Relaxed structures from a DFT study of these cases:
- an N vacancy with added 2 F near the interface of pseudomorphic Al0.25Ga0.75N on GaN(0001)
- an N vacancy near the interface of pseudomorphic Al0.25Ga0.75N on GaN(0001)

They can include metastable forms and reference structures, such as a clean host or a free molecule. Learned potentials proposed many of the starting structures, and made any amorphous part.

A periodic cell (Al20F2Ga140N159, net moment 1 μB), relaxed in r2SCAN:
321
Lattice="12.7344 0 0 0 11.0283 0 0 0 25.7721" pbc="T T T"
N 3.182 1.837 0.665
N 6.366 1.839 0.711
N 9.55 1.837 0.666
N 12.733 1.84 0.712
N 1.588 4.593 0.712
N 4.776 4.594 0.711
N 7.956 4.594 0.711
N 11.143 4.593 0.712
N 3.182 7.354 0.711
N 6.366 7.352 0.665
N 9.55 7.354 0.712
N 12.733 7.351 0.667
N 1.592 10.108 0.711
N 4.773 10.107 0.711
N 7.959 10.107 0.713
N 11.139 10.108 0.713
Ga 1.595 0.922 1.335
Ga 4.77 0.921 1.334
Ga 7.963 0.921 1.336
Ga 11.136 0.922 1.336
Ga 3.183 3.67 1.335
Ga 6.367 3.675 1.345
Ga 9.55 3.669 1.336
Ga 12.733 3.675 1.348
Ga 1.586 6.436 1.335
Ga 4.78 6.436 1.333
Ga 7.952 6.436 1.334
Ga 11.146 6.435 1.335
Ga -0.001 9.185 1.333
Ga 3.183 9.191 1.345
Ga 6.366 9.184 1.336
Ga 9.549 9.19 1.348
N 1.594 0.922 3.288
N 4.777 0.921 3.287
N 7.962 0.921 3.289
N 11.142 0.922 3.29
N 0.001 3.678 3.298
N 3.186 3.676 3.288
N 6.37 3.677 3.293
N 9.553 3.675 3.29
N 1.592 6.437 3.288
N 4.781 6.438 3.285
N 7.958 6.436 3.287
N 11.145 6.436 3.288
N 0.001 9.192 3.286
N 3.185 9.195 3.294
N 6.369 9.19 3.289
N 9.552 9.193 3.297
Ga 0.001 1.839 3.925
Ga 3.186 1.837 3.922
Ga 6.37 1.839 3.924
Ga 9.552 1.839 3.927
Ga 1.595 4.598 3.922
Ga 4.78 4.599 3.917
Ga 7.961 4.599 3.922
Ga 11.143 4.598 3.924
Ga 0 7.357 3.921
Ga 3.189 7.356 3.918
Ga 6.37 7.355 3.927
Ga 9.551 7.354 3.923
Ga 1.592 10.111 3.923
Ga 4.779 10.112 3.924
Ga 7.96 10.112 3.926
Ga 11.145 10.111 3.925
N 0.003 1.841 5.884
N 3.189 1.836 5.873
N 6.372 1.842 5.879
N 9.554 1.84 5.88
N 1.598 4.601 5.88
N 4.786 4.603 5.869
N 7.963 4.601 5.876
N 11.145 4.6 5.883
N 0.001 7.362 5.872
N 3.194 7.362 5.87
N 6.373 7.358 5.88
N 9.552 7.358 5.877
N 1.595 10.113 5.879
N 4.782 10.114 5.879
N 7.962 10.114 5.881
N 11.146 10.113 5.882
Ga 1.598 0.921 6.509
Ga 4.782 0.922 6.513
Ga 7.962 0.922 6.516
Ga 11.143 0.921 6.513
Ga 0.004 3.681 6.508
Ga 3.201 3.675 6.488
Ga 6.373 3.68 6.51
Ga 9.549 3.677 6.505
Ga 4.782 6.439 6.508
Ga 7.963 6.438 6.513
Ga 11.146 6.445 6.503
Ga 1.599 6.452 6.49
Ga 0.004 9.196 6.515
Ga 3.19 9.198 6.512
Ga 6.372 9.195 6.515
Ga 9.553 9.195 6.516
N 3.217 3.671 8.436
N 1.604 6.467 8.439
N 1.6 0.922 8.471
N 4.784 0.925 8.469
N 7.965 0.924 8.474
N 11.145 0.921 8.474
N 0.01 3.687 8.485
N 6.377 3.68 8.468
N 9.546 3.675 8.461
N 4.784 6.441 8.464
N 7.966 6.439 8.469
N 11.147 6.451 8.46
N 0.006 9.196 8.473
N 3.192 9.205 8.471
N 6.373 9.197 8.471
N 9.554 9.196 8.475
Ga 1.648 4.629 9.012
Ga 0.005 1.825 9.081
Ga 3.193 1.843 9.096
Ga 6.374 1.843 9.106
Ga 9.553 1.841 9.109
Ga 4.79 4.604 9.094
Ga 7.962 4.603 9.102
Ga 11.119 4.617 9.059
Ga 0.009 7.357 9.101
Ga 3.199 7.367 9.096
Ga 6.375 7.36 9.103
Ga 9.553 7.359 9.106
Ga 1.597 10.112 9.108
Ga 4.787 10.12 9.106
Ga 7.961 10.116 9.109
Ga 11.147 10.109 9.108
N 1.677 4.643 10.944
N 11.122 4.61 11.031
N 3.184 1.844 11.06
N 6.372 1.841 11.066
N 9.557 1.841 11.072
N 0.002 1.852 11.084
N 4.79 4.609 11.055
N 7.965 4.602 11.061
N 0.009 7.348 11.066
N 9.557 7.349 11.067
N 3.204 7.374 11.054
N 6.377 7.363 11.06
N 1.589 10.121 11.072
N 4.787 10.126 11.065
N 7.96 10.118 11.068
N 11.15 10.11 11.066
Ga 0.047 3.736 11.349
Ga 1.598 0.928 11.703
Ga 4.779 0.93 11.705
Ga 7.96 0.923 11.71
Ga 11.136 0.912 11.714
Ga 3.201 3.686 11.664
Ga 6.372 3.681 11.682
Ga 9.546 3.676 11.697
Ga 4.788 6.446 11.696
Ga 7.959 6.438 11.702
Ga 11.149 6.437 11.703
Ga 1.619 6.456 11.689
Ga 0.003 9.188 11.706
Ga 3.197 9.208 11.684
Ga 6.371 9.197 11.705
Ga 9.548 9.19 11.686
F 0.322 4.52 13.076
N 3.175 3.649 13.644
N 6.341 3.67 13.634
N 3.213 9.229 13.636
N 9.513 9.163 13.637
N 11.06 0.829 13.673
N 1.613 0.93 13.676
N 7.983 0.941 13.675
N 4.731 0.959 13.67
N 9.484 3.644 13.663
N 7.915 6.445 13.669
N 4.817 6.457 13.664
N 11.16 6.462 13.679
N 1.636 6.569 13.671
N 12.731 9.148 13.675
N 6.362 9.163 13.671
Al 3.17 1.848 14.285
Ga 6.36 1.841 14.288
Al 9.548 1.829 14.287
Ga 4.788 4.604 14.281
Ga 7.898 4.594 14.288
Ga 1.789 4.772 14.311
Al 0.012 7.354 14.283
Ga 3.243 7.419 14.298
Al 6.367 7.362 14.275
Ga 9.514 7.36 14.298
Ga 11.095 10.023 14.297
Ga 1.613 10.066 14.294
Ga 4.788 10.138 14.293
Ga 7.947 10.115 14.291
F 12.037 3.175 14.368
Ga 10.893 4.71 14.398
Ga 12.692 1.443 14.454
N 3.171 1.828 16.176
N 9.552 1.834 16.182
N 6.359 1.872 16.246
N 1.522 4.562 16.199
N 4.782 4.57 16.239
N 7.9 4.571 16.248
N 6.358 7.349 16.17
N 12.722 7.344 16.175
N 4.739 10.09 16.25
N 7.981 10.09 16.249
N 0.009 1.762 16.346
N 11.115 4.614 16.305
N 3.183 7.381 16.254
N 9.53 7.384 16.254
N 1.626 10.066 16.251
N 11.094 10.06 16.257
Al 12.691 3.635 16.803
Ga 1.628 0.878 16.913
Ga 4.767 0.919 16.858
Ga 7.954 0.919 16.856
Ga 11.098 0.878 16.909
Ga 3.166 3.653 16.856
Al 6.345 3.669 16.854
Ga 9.509 3.657 16.888
Ga 1.571 6.44 16.859
Ga 4.778 6.43 16.858
Ga 7.935 6.429 16.861
Ga 11.131 6.462 16.894
Al 3.188 9.178 16.862
Ga 6.36 9.18 16.857
Al 9.529 9.179 16.864
Ga 12.729 9.173 16.865
N 6.352 3.67 18.741
N 12.72 3.662 18.708
N 3.178 9.181 18.748
N 1.631 0.92 18.848
N 4.735 0.933 18.812
N 7.981 0.932 18.812
N 11.089 0.92 18.845
N 3.167 3.63 18.803
N 9.532 3.627 18.83
N 1.549 6.441 18.806
N 4.801 6.443 18.81
N 7.915 6.444 18.814
N 11.166 6.455 18.835
N 6.359 9.145 18.811
N 12.729 9.145 18.817
N 9.538 9.181 18.75
Al 3.183 1.832 19.43
Ga 6.359 1.839 19.421
Al 9.534 1.828 19.435
Ga 12.727 1.835 19.415
Ga 1.565 4.578 19.41
Ga 4.767 4.585 19.418
Ga 7.935 4.587 19.427
Ga 11.141 4.582 19.412
Ga 3.178 7.348 19.419
Al 6.358 7.346 19.419
Al 12.729 7.347 19.427
Ga 9.535 7.353 19.432
Ga 1.594 10.088 19.438
Ga 4.764 10.1 19.421
Ga 7.954 10.101 19.422
Ga 11.126 10.087 19.436
N 3.181 1.836 21.31
N 9.541 1.832 21.315
N 6.36 7.348 21.303
N 12.731 7.346 21.308
N 6.361 1.871 21.374
N 12.728 1.871 21.37
N 1.548 4.568 21.365
N 4.799 4.571 21.371
N 7.916 4.572 21.378
N 11.169 4.569 21.368
N 3.176 7.383 21.372
N 9.541 7.385 21.381
N 1.619 10.081 21.385
N 4.736 10.086 21.374
N 7.985 10.086 21.376
N 11.104 10.08 21.384
Ga 1.592 0.919 21.978
Ga 4.764 0.918 21.982
Ga 7.957 0.917 21.985
Ga 11.13 0.917 21.98
Ga 3.175 3.666 21.98
Al 6.358 3.671 21.981
Ga 9.543 3.665 21.98
Al 12.726 3.67 21.979
Ga 1.58 6.429 21.979
Ga 4.776 6.431 21.978
Ga 7.943 6.432 21.983
Ga 11.143 6.43 21.978
Al 3.179 9.183 21.983
Ga 6.36 9.178 21.98
Al 9.542 9.185 21.986
Ga 12.729 9.175 21.988
N 1.623 0.937 23.931
N 4.737 0.936 23.933
N 7.989 0.936 23.935
N 11.104 0.936 23.932
N 3.178 3.634 23.931
N 9.546 3.634 23.932
N 6.362 3.673 23.869
N 12.73 3.673 23.867
N 1.553 6.449 23.931
N 4.806 6.45 23.93
N 11.174 6.449 23.931
N 7.919 6.45 23.933
N 6.363 9.147 23.931
N 12.73 9.146 23.937
N 3.181 9.186 23.87
N 9.546 9.187 23.873
Al 3.179 1.836 24.542
Ga 6.363 1.84 24.536
Al 9.547 1.836 24.543
Ga 12.731 1.84 24.535
Ga 1.583 4.589 24.535
Ga 4.775 4.59 24.534
Ga 7.951 4.59 24.535
Ga 11.142 4.59 24.535
Al 6.363 7.35 24.543
Al 12.731 7.348 24.544
Ga 3.18 7.353 24.535
Ga 9.547 7.353 24.535
Ga 1.593 10.104 24.534
Ga 4.768 10.104 24.535
Ga 7.958 10.104 24.537
Ga 11.134 10.104 24.537

A periodic cell (Al20F2Ga140N159, net moment 1 μB), relaxed in r2SCAN:
321
Lattice="12.7344 0 0 0 11.0283 0 0 0 25.7721" pbc="T T T"
N 3.182 1.838 0.666
N 6.365 1.839 0.711
N 9.549 1.838 0.665
N 12.733 1.84 0.712
N 1.588 4.593 0.712
N 4.775 4.594 0.711
N 7.956 4.594 0.71
N 11.143 4.593 0.712
N 3.182 7.354 0.711
N 6.365 7.353 0.665
N 9.549 7.354 0.711
N 12.733 7.351 0.666
N 1.592 10.109 0.712
N 4.772 10.108 0.713
N 7.958 10.108 0.711
N 11.139 10.108 0.71
Ga 1.595 0.922 1.336
Ga 4.768 0.922 1.335
Ga 7.962 0.922 1.334
Ga 11.136 0.922 1.334
Ga 3.182 3.67 1.335
Ga 6.365 3.676 1.345
Ga 9.549 3.67 1.334
Ga 12.733 3.676 1.348
Ga 1.585 6.435 1.335
Ga 4.779 6.436 1.334
Ga 7.951 6.437 1.333
Ga 11.146 6.436 1.335
Ga 3.182 9.19 1.348
Ga 6.365 9.184 1.336
Ga 9.549 9.191 1.345
Ga 12.732 9.185 1.333
N 1.589 0.922 3.29
N 4.769 0.922 3.289
N 7.955 0.922 3.287
N 11.138 0.922 3.288
N 3.179 3.676 3.29
N 6.361 3.677 3.293
N 9.546 3.676 3.288
N 12.73 3.678 3.298
N 1.587 6.436 3.288
N 4.773 6.437 3.287
N 7.951 6.438 3.284
N 11.139 6.437 3.288
N 3.179 9.193 3.297
N 6.362 9.191 3.289
N 9.546 9.195 3.294
N 12.73 9.192 3.286
Ga 3.18 1.839 3.927
Ga 6.362 1.839 3.924
Ga 9.545 1.837 3.921
Ga 12.73 1.839 3.925
Ga 1.589 4.598 3.924
Ga 4.77 4.599 3.921
Ga 7.952 4.6 3.917
Ga 11.137 4.598 3.922
Ga 3.181 7.355 3.923
Ga 6.361 7.356 3.927
Ga 9.543 7.356 3.918
Ga 12.731 7.357 3.921
Ga 1.587 10.112 3.925
Ga 4.772 10.112 3.926
Ga 7.952 10.112 3.924
Ga 11.139 10.112 3.923
N 3.178 1.84 5.88
N 6.359 1.842 5.879
N 9.542 1.836 5.873
N 12.728 1.841 5.884
N 1.586 4.601 5.883
N 4.768 4.601 5.876
N 7.945 4.603 5.869
N 11.133 4.601 5.88
N 3.179 7.359 5.877
N 6.358 7.358 5.88
N 9.537 7.362 5.87
N 12.73 7.362 5.871
N 1.585 10.114 5.881
N 4.769 10.115 5.881
N 7.949 10.115 5.878
N 11.136 10.113 5.879
Ga 1.588 0.921 6.513
Ga 4.769 0.923 6.516
Ga 7.949 0.923 6.513
Ga 11.133 0.921 6.509
Ga 3.182 3.678 6.505
Ga 6.358 3.681 6.51
Ga 9.53 3.676 6.488
Ga 12.727 3.681 6.508
Ga 1.585 6.445 6.503
Ga 4.768 6.438 6.513
Ga 7.949 6.439 6.508
Ga 11.133 6.452 6.49
Ga 3.178 9.195 6.516
Ga 6.359 9.195 6.515
Ga 9.541 9.198 6.512
Ga 12.727 9.197 6.515
N 9.515 3.671 8.436
N 11.127 6.468 8.439
N 1.587 0.921 8.474
N 4.767 0.924 8.474
N 7.948 0.926 8.469
N 11.132 0.923 8.47
N 3.185 3.675 8.461
N 6.354 3.68 8.468
N 12.722 3.687 8.484
N 4.766 6.439 8.469
N 7.947 6.441 8.464
N 1.584 6.451 8.46
N 3.178 9.197 8.475
N 6.358 9.197 8.471
N 9.539 9.206 8.471
N 12.726 9.197 8.473
Ga 11.083 4.629 9.011
Ga 3.178 1.841 9.108
Ga 6.358 1.843 9.105
Ga 9.538 1.843 9.096
Ga 12.727 1.826 9.081
Ga 1.612 4.617 9.059
Ga 4.77 4.603 9.102
Ga 7.941 4.605 9.094
Ga 3.179 7.359 9.105
Ga 6.357 7.361 9.102
Ga 9.533 7.368 9.096
Ga 12.723 7.358 9.101
Ga 1.584 10.109 9.107
Ga 4.77 10.117 9.108
Ga 7.945 10.12 9.106
Ga 11.134 10.113 9.108
N 11.053 4.644 10.944
N 1.608 4.611 11.031
N 3.173 1.841 11.071
N 6.359 1.842 11.066
N 9.547 1.845 11.06
N 12.729 1.853 11.084
N 4.765 4.603 11.061
N 7.941 4.609 11.056
N 3.174 7.35 11.067
N 12.722 7.348 11.066
N 6.354 7.363 11.06
N 9.526 7.374 11.054
N 1.58 10.11 11.066
N 4.77 10.118 11.068
N 7.943 10.127 11.064
N 11.141 10.121 11.072
Ga 12.683 3.737 11.349
Ga 1.595 0.913 11.714
Ga 4.77 0.924 11.71
Ga 7.952 0.931 11.705
Ga 11.133 0.929 11.704
Ga 3.185 3.677 11.697
Ga 6.358 3.681 11.682
Ga 9.53 3.686 11.664
Ga 1.582 6.438 11.703
Ga 4.771 6.438 11.701
Ga 7.943 6.447 11.696
Ga 11.111 6.457 11.688
Ga 3.183 9.19 11.686
Ga 6.36 9.197 11.705
Ga 9.534 9.209 11.684
Ga 12.728 9.189 11.706
F 12.411 4.522 13.076
N 9.557 3.65 13.643
N 6.391 3.67 13.634
N 3.22 9.164 13.637
N 9.519 9.229 13.636
N 1.672 0.829 13.673
N 4.749 0.941 13.675
N 11.119 0.93 13.676
N 8.001 0.959 13.67
N 3.248 3.644 13.663
N 4.817 6.445 13.669
N 1.572 6.463 13.679
N 7.914 6.458 13.664
N 11.095 6.569 13.671
N 0.001 9.148 13.675
N 6.37 9.163 13.671
Al 3.184 1.83 14.287
Ga 6.372 1.841 14.288
Al 9.561 1.848 14.285
Ga 4.834 4.594 14.288
Ga 7.944 4.604 14.281
Ga 10.943 4.773 14.311
Ga 3.218 7.36 14.298
Al 6.364 7.362 14.275
Ga 9.488 7.419 14.298
Al 12.719 7.355 14.282
Ga 1.637 10.023 14.297
Ga 4.785 10.115 14.291
Ga 7.943 10.138 14.292
Ga 11.118 10.067 14.294
F 0.693 3.175 14.368
Ga 1.838 4.71 14.398
Ga 0.04 1.442 14.455
N 3.179 1.834 16.182
N 9.56 1.829 16.175
N 6.372 1.872 16.246
N 4.83 4.572 16.248
N 7.948 4.57 16.239
N 11.209 4.563 16.199
N 0.009 7.344 16.175
N 6.373 7.35 16.17
N 4.749 10.09 16.249
N 7.992 10.091 16.25
N 12.722 1.762 16.346
N 1.616 4.614 16.305
N 3.201 7.384 16.253
N 9.547 7.381 16.254
N 1.637 10.061 16.257
N 11.104 10.066 16.251
Al 0.04 3.635 16.803
Ga 1.632 0.878 16.909
Ga 4.777 0.919 16.856
Ga 7.964 0.919 16.858
Ga 11.103 0.878 16.914
Ga 3.222 3.658 16.888
Al 6.386 3.67 16.854
Ga 9.565 3.654 16.855
Ga 4.795 6.43 16.861
Ga 7.953 6.43 16.858
Ga 11.16 6.44 16.859
Ga 1.6 6.462 16.894
Ga 0.002 9.174 16.864
Al 3.202 9.179 16.864
Ga 6.371 9.18 16.857
Al 9.543 9.179 16.862
N 0.011 3.662 18.708
N 6.379 3.67 18.741
N 9.553 9.181 18.748
N 1.643 0.921 18.845
N 4.75 0.932 18.812
N 7.996 0.933 18.812
N 11.1 0.92 18.848
N 3.2 3.627 18.83
N 9.565 3.631 18.803
N 4.816 6.445 18.814
N 7.93 6.444 18.81
N 11.183 6.441 18.805
N 1.566 6.455 18.835
N 0.002 9.145 18.817
N 6.373 9.146 18.811
N 3.193 9.182 18.75
Ga 0.005 1.836 19.414
Al 3.198 1.828 19.435
Ga 6.373 1.84 19.421
Al 9.549 1.832 19.429
Ga 1.591 4.582 19.412
Ga 4.796 4.587 19.427
Ga 7.964 4.586 19.418
Ga 11.166 4.578 19.41
Al 0.003 7.347 19.427
Al 6.373 7.347 19.418
Ga 9.554 7.348 19.419
Ga 3.196 7.353 19.432
Ga 1.605 10.088 19.436
Ga 4.778 10.101 19.422
Ga 7.968 10.101 19.421
Ga 11.137 10.088 19.438
N 3.19 1.832 21.315
N 9.551 1.836 21.31
N 0.001 7.347 21.308
N 6.372 7.348 21.303
N 0.004 1.872 21.37
N 6.371 1.872 21.374
N 1.562 4.569 21.368
N 4.815 4.572 21.378
N 7.932 4.571 21.371
N 11.183 4.569 21.365
N 3.19 7.385 21.381
N 9.555 7.383 21.371
N 1.628 10.081 21.384
N 4.746 10.086 21.376
N 7.995 10.086 21.374
N 11.112 10.081 21.385
Ga 1.601 0.918 21.98
Ga 4.775 0.917 21.985
Ga 7.967 0.918 21.982
Ga 11.139 0.919 21.978
Al 0.005 3.67 21.979
Ga 3.188 3.665 21.98
Al 6.373 3.671 21.981
Ga 9.556 3.666 21.98
Ga 1.588 6.43 21.978
Ga 4.788 6.433 21.983
Ga 7.956 6.432 21.978
Ga 11.152 6.429 21.979
Ga 0.002 9.175 21.988
Al 3.189 9.185 21.986
Ga 6.37 9.178 21.98
Al 9.552 9.183 21.982
N 1.627 0.937 23.932
N 4.742 0.936 23.935
N 7.995 0.936 23.933
N 11.109 0.937 23.931
N 3.185 3.634 23.931
N 9.553 3.634 23.931
N 0.001 3.673 23.867
N 6.37 3.673 23.868
N 1.558 6.449 23.931
N 11.178 6.449 23.93
N 4.812 6.45 23.933
N 7.925 6.45 23.93
N 0.001 9.146 23.937
N 6.368 9.147 23.931
N 3.186 9.188 23.872
N 9.55 9.186 23.87
Ga 0.001 1.84 24.535
Al 3.184 1.836 24.543
Ga 6.369 1.84 24.536
Al 9.552 1.836 24.542
Ga 1.589 4.59 24.535
Ga 4.781 4.59 24.534
Ga 7.957 4.59 24.534
Ga 11.148 4.59 24.535
Al 0.001 7.348 24.544
Ga 3.184 7.353 24.535
Al 6.368 7.35 24.543
Ga 9.552 7.353 24.534
Ga 1.597 10.105 24.536
Ga 4.773 10.104 24.537
Ga 7.963 10.104 24.535
Ga 11.138 10.105 24.534

A periodic cell (Al20F2Ga140N159, net moment 1 μB), relaxed in r2SCAN:
321
Lattice="12.7344 0 0 0 11.0283 0 0 0 25.7721" pbc="T T T"
N -0.001 1.84 0.712
N 3.182 1.838 0.666
N 6.366 1.839 0.712
N 9.55 1.838 0.665
N 1.589 4.593 0.711
N 4.776 4.594 0.712
N 7.956 4.594 0.712
N 11.143 4.593 0.711
N -0.001 7.351 0.664
N 3.182 7.353 0.712
N 6.366 7.352 0.668
N 9.55 7.353 0.711
N 1.593 10.108 0.712
N 4.773 10.107 0.712
N 7.959 10.107 0.71
N 11.139 10.108 0.71
Ga 1.596 0.921 1.335
Ga 4.769 0.921 1.335
Ga 7.962 0.921 1.334
Ga 11.136 0.921 1.334
Ga 3.182 3.67 1.335
Ga 6.366 3.675 1.347
Ga 9.549 3.67 1.335
Ga 12.733 3.676 1.348
Ga 1.585 6.435 1.335
Ga 4.779 6.435 1.336
Ga 7.952 6.435 1.335
Ga 11.146 6.435 1.335
Ga 3.183 9.189 1.346
Ga 6.366 9.184 1.337
Ga 9.548 9.189 1.345
Ga 12.733 9.183 1.331
N 1.592 0.915 3.289
N 4.773 0.915 3.287
N 7.957 0.915 3.286
N 11.139 0.915 3.288
N 3.182 3.671 3.288
N 6.364 3.672 3.296
N 9.548 3.671 3.288
N 12.732 3.672 3.298
N 1.589 6.429 3.289
N 4.776 6.43 3.289
N 7.954 6.43 3.288
N 11.142 6.43 3.289
N 3.184 9.185 3.295
N 6.365 9.184 3.289
N 9.547 9.185 3.293
N 12.732 9.182 3.284
Ga 3.185 1.835 3.922
Ga 6.365 1.833 3.924
Ga 9.546 1.833 3.921
Ga 12.732 1.832 3.922
Ga 1.591 4.591 3.925
Ga 4.773 4.592 3.925
Ga 7.956 4.592 3.923
Ga 11.139 4.591 3.924
Ga 3.183 7.346 3.924
Ga 6.365 7.348 3.929
Ga 9.547 7.347 3.922
Ga 12.733 7.347 3.924
Ga 1.589 10.101 3.918
Ga 4.775 10.105 3.924
Ga 7.955 10.106 3.924
Ga 11.141 10.101 3.918
N 3.187 1.833 5.874
N 6.365 1.832 5.88
N 9.542 1.83 5.872
N 12.731 1.827 5.881
N 1.589 4.588 5.883
N 4.773 4.589 5.88
N 7.953 4.589 5.877
N 11.138 4.588 5.882
N -0.001 7.344 5.878
N 3.182 7.343 5.88
N 6.364 7.346 5.882
N 9.544 7.344 5.876
N 1.59 10.094 5.87
N 4.774 10.103 5.879
N 7.955 10.103 5.879
N 11.139 10.093 5.87
Ga 1.6 0.902 6.49
Ga 4.775 0.911 6.513
Ga 7.954 0.911 6.514
Ga 11.129 0.902 6.491
Ga 3.184 3.668 6.51
Ga 6.363 3.669 6.515
Ga 9.541 3.665 6.503
Ga 12.731 3.668 6.508
Ga 1.59 6.428 6.511
Ga 4.774 6.425 6.515
Ga 7.954 6.425 6.513
Ga 11.138 6.432 6.504
Ga 3.184 9.181 6.512
Ga 6.364 9.183 6.515
Ga 9.544 9.181 6.511
Ga 12.732 9.181 6.509
N 1.612 0.89 8.438
N 11.119 0.889 8.44
N 4.775 0.911 8.47
N 7.954 0.911 8.472
N 3.184 3.666 8.471
N 6.361 3.667 8.476
N 9.536 3.661 8.46
N 12.728 3.66 8.485
N 1.591 6.427 8.472
N 4.775 6.423 8.472
N 7.953 6.421 8.47
N 11.137 6.435 8.46
N 3.187 9.177 8.471
N 6.364 9.182 8.471
N 9.54 9.178 8.468
N 12.732 9.177 8.467
Ga 12.732 1.771 9.014
Ga 3.184 1.826 9.096
Ga 6.364 1.828 9.106
Ga 9.547 1.825 9.1
Ga 1.604 4.594 9.081
Ga 4.774 4.589 9.108
Ga 7.951 4.587 9.106
Ga 11.11 4.601 9.059
Ga 3.188 7.343 9.106
Ga 6.365 7.345 9.105
Ga 9.54 7.343 9.102
Ga 12.731 7.342 9.106
Ga 1.592 10.089 9.097
Ga 4.777 10.103 9.104
Ga 7.953 10.103 9.105
Ga 11.135 10.087 9.098
N 0 1.737 10.948
N 11.116 4.6 11.032
N 3.178 1.833 11.06
N 6.363 1.83 11.066
N 9.555 1.829 11.065
N 1.579 4.582 11.084
N 4.762 4.591 11.072
N 7.957 4.586 11.068
N -0.001 7.333 11.069
N 3.185 7.34 11.064
N 6.364 7.348 11.063
N 9.54 7.336 11.06
N 1.588 10.086 11.06
N 4.777 10.11 11.063
N 7.951 10.107 11.064
N 11.136 10.077 11.056
Ga 12.704 3.602 11.353
Ga 1.592 0.897 11.667
Ga 4.771 0.917 11.704
Ga 7.955 0.914 11.704
Ga 11.133 0.881 11.689
Ga 3.179 3.664 11.703
Ga 6.362 3.668 11.686
Ga 9.546 3.663 11.701
Ga 1.595 6.437 11.713
Ga 4.778 6.431 11.706
Ga 7.949 6.425 11.704
Ga 11.134 6.433 11.697
Ga 3.189 9.185 11.682
Ga 6.363 9.186 11.704
Ga 9.536 9.175 11.685
Ga 12.729 9.173 11.704
F 12.173 2.977 13.086
N 1.613 0.935 13.646
N 6.364 3.67 13.637
N 3.206 9.237 13.633
N 9.507 9.178 13.635
N 11.042 0.814 13.67
N 7.972 0.944 13.668
N 4.73 0.962 13.669
N 9.532 3.636 13.676
N 3.187 3.652 13.676
N 7.913 6.442 13.671
N 1.638 6.547 13.671
N 4.816 6.458 13.674
N 11.13 6.499 13.662
N 12.732 9.138 13.672
N 6.359 9.163 13.67
Ga 12.677 1.571 14.311
Al 3.169 1.847 14.286
Ga 6.358 1.842 14.292
Al 9.538 1.816 14.28
Ga 4.82 4.605 14.297
Ga 7.925 4.593 14.296
Al 0.009 7.338 14.285
Ga 3.243 7.436 14.295
Al 6.369 7.364 14.278
Ga 9.504 7.378 14.291
Ga 11.104 10.025 14.297
Ga 1.598 10.086 14.283
Ga 4.786 10.142 14.289
Ga 7.944 10.12 14.288
F 0.085 4.554 14.357
Ga 10.916 4.742 14.394
Ga 1.915 4.827 14.454
N 9.544 1.845 16.172
N 3.184 1.854 16.176
N 6.365 1.886 16.25
N 12.726 1.908 16.198
N 0.005 7.348 16.18
N 6.37 7.364 16.172
N 1.62 10.108 16.241
N 4.748 10.109 16.246
N 7.987 10.101 16.247
N 1.658 4.621 16.345
N 4.823 4.59 16.253
N 7.921 4.585 16.252
N 11.113 4.601 16.302
N 3.2 7.421 16.255
N 9.542 7.402 16.251
N 11.109 10.09 16.255
Al 0.013 3.728 16.804
Ga 1.602 0.942 16.855
Ga 4.772 0.932 16.859
Ga 7.957 0.927 16.858
Ga 11.12 0.93 16.857
Ga 3.234 3.665 16.915
Al 6.372 3.683 16.862
Ga 9.521 3.663 16.893
Ga 7.949 6.445 16.862
Ga 1.607 6.489 16.907
Ga 4.79 6.452 16.864
Ga 11.139 6.47 16.887
Ga 0 9.189 16.857
Al 3.191 9.217 16.858
Ga 6.367 9.193 16.856
Al 9.541 9.2 16.86
N 0.005 3.692 18.708
N 6.37 3.685 18.748
N 3.184 9.207 18.744
N 9.549 9.2 18.746
N 4.743 0.947 18.813
N 7.991 0.945 18.811
N 1.622 0.954 18.803
N 11.112 0.951 18.804
N 3.201 3.64 18.849
N 9.544 3.641 18.833
N 1.563 6.477 18.843
N 4.81 6.462 18.817
N 7.926 6.459 18.815
N 11.177 6.469 18.829
N 0.001 9.163 18.811
N 6.367 9.16 18.811
Al 3.187 1.84 19.43
Al 9.548 1.841 19.424
Ga 0 1.866 19.41
Ga 6.368 1.853 19.423
Ga 1.589 4.601 19.415
Ga 4.792 4.604 19.438
Ga 7.951 4.601 19.432
Ga 11.153 4.598 19.412
Al 0 7.369 19.434
Ga 3.193 7.378 19.433
Al 6.369 7.362 19.421
Ga 9.547 7.37 19.428
Ga 1.596 10.119 19.419
Ga 4.773 10.116 19.422
Ga 7.962 10.114 19.421
Ga 11.137 10.116 19.417
N 3.183 1.84 21.311
N 9.551 1.841 21.306
N -0.001 7.362 21.314
N 6.368 7.359 21.305
N 0 1.886 21.364
N 6.367 1.883 21.376
N 1.558 4.582 21.37
N 4.812 4.585 21.386
N 7.926 4.583 21.381
N 11.178 4.582 21.367
N 3.187 7.4 21.382
N 9.549 7.397 21.378
N 1.624 10.099 21.372
N 4.743 10.097 21.375
N 7.991 10.096 21.374
N 11.11 10.098 21.371
Ga 1.595 0.93 21.98
Ga 4.77 0.927 21.983
Ga 7.965 0.928 21.981
Ga 11.138 0.93 21.978
Al 0.001 3.683 21.978
Ga 3.183 3.674 21.979
Al 6.369 3.681 21.987
Ga 9.553 3.674 21.977
Ga 1.586 6.443 21.979
Ga 4.785 6.446 21.986
Ga 7.952 6.444 21.984
Ga 11.148 6.442 21.98
Ga -0.001 9.192 21.982
Al 3.184 9.2 21.982
Ga 6.367 9.188 21.981
Al 9.551 9.198 21.98
N 1.625 0.943 23.931
N 4.74 0.942 23.934
N 7.993 0.942 23.932
N 11.108 0.943 23.93
N 3.183 3.639 23.931
N 9.551 3.639 23.93
N 0 3.679 23.867
N 6.367 3.678 23.873
N 1.557 6.456 23.931
N 4.81 6.457 23.936
N 7.923 6.457 23.934
N 11.177 6.455 23.931
N -0.001 9.154 23.933
N 3.182 9.195 23.87
N 6.367 9.153 23.932
N 9.551 9.194 23.868
Ga -0.001 1.846 24.535
Al 3.183 1.841 24.543
Ga 6.367 1.845 24.537
Al 9.551 1.841 24.542
Ga 1.587 4.596 24.534
Ga 4.778 4.596 24.536
Ga 7.956 4.595 24.535
Ga 11.146 4.595 24.534
Al -0.001 7.354 24.541
Ga 3.183 7.36 24.535
Al 6.367 7.355 24.546
Ga 9.551 7.36 24.534
Ga 1.595 10.111 24.535
Ga 4.771 10.11 24.536
Ga 7.962 10.109 24.535
Ga 11.138 10.111 24.534
